First-principles data

At the r2SCAN level, silver hexafluoroantimonate(V) (space group No. 225) shows a mean Bader basin volume (Ag) of 20.4 Å³, a mean Bader basin volume (Sb) of 8.3 Å³ and a mean Bader basin volume (F) of 16.6 Å³.

At the r2SCAN level, NiFe (space group No. 141) shows a mean Bader basin volume (Fe) of 10.8 Å³ and a mean Bader basin volume (Ni) of 11.8 Å³.

At the r2SCAN level, Pt6Pd2La2Sb (space group No. 38) shows a mean Bader basin volume (La) of 20.9 Å³, a mean Bader basin volume (Pd) of 17.7 Å³, a mean Bader basin volume (Pt) of 20.3 Å³ and a mean Bader basin volume (Sb) of 20.0 Å³.

According to r2SCAN, Cu2PtMg3 (space group No. 164) has a mean Bader basin volume (Mg) of 5.5 Å³, a mean Bader basin volume (Pt) of 31.7 Å³ and a mean Bader basin volume (Cu) of 21.7 Å³.

At the r2SCAN+rVV10 level, YSbSe3 (space group R-3) shows a mean Bader basin volume (Y) of 15.7 Å³, a mean Bader basin volume (Sb) of 22.3 Å³ and a mean Bader basin volume (Se) of 35.3 Å³.

According to r2SCAN+U+rVV10, MnKAsCl6 (space group No. 149) has a mean Bader basin volume (K) of 21.5 Å³, a mean Bader basin volume (Mn) of 11.3 Å³, a mean Bader basin volume (As) of 14.0 Å³ and a mean Bader basin volume (Cl) of 32.5 Å³.

According to r2SCAN+rVV10, GaC4N2H4Cl3 (space group No. 15) has a mean Bader basin volume (Ga) of 9.6 Å³, a mean Bader basin volume (C) of 9.7 Å³, a mean Bader basin volume (N) of 12.8 Å³, a mean Bader basin volume (H) of 5.7 Å³ and a mean Bader basin volume (Cl) of 32.7 Å³.

According to r2SCAN+U, manganese tellurite (space group No. 62) has a mean Bader basin volume (Mn) of 10.3 Å³, a mean Bader basin volume (Te) of 15.5 Å³ and a mean Bader basin volume (O) of 13.3 Å³.

According to r2SCAN, FeNi2Rh9 (space group P4/mmm) has a mean Bader basin volume (Fe) of 9.8 Å³, a mean Bader basin volume (Ni) of 10.3 Å³ and a mean Bader basin volume (Rh) of 14.3 Å³.

According to r2SCAN, In3IrMg3Ge2 (space group No. 189) has a mean Bader basin volume (Mg) of 7.1 Å³, a mean Bader basin volume (Ir) of 29.3 Å³, a mean Bader basin volume (In) of 22.2 Å³ and a mean Bader basin volume (Ge) of 33.3 Å³.

According to r2SCAN, ThK2F7 (space group No. 15) has a mean Bader basin volume (K) of 18.5 Å³, a mean Bader basin volume (Th) of 16.2 Å³ and a mean Bader basin volume (F) of 14.5 Å³.

According to r2SCAN, SnNiS (space group No. 198) has a mean Bader basin volume (Ni) of 12.6 Å³, a mean Bader basin volume (Sn) of 19.1 Å³ and a mean Bader basin volume (S) of 19.3 Å³.